A neutral K interstitial in KGaCr<sub>2</sub>O<sub>8</sub> (space group #12) (calculated in a cell of 36 atoms) was studied in r2SCAN+rVV10, where its total spin moment m<sub>s</sub> of the cell equals 1 μ_B.